First-principles data

* NiIn₂ (space group Fm3̄m): DFT-PBEsol enthalpy of formation -0.16 eV/atom
* CdMg₄STe₄ (space group Imm2): PBE+D3(BJ) (remark: doubtful: it includes the strain energy of another functional's geometry) enthalpy of formation -0.79 eV/atom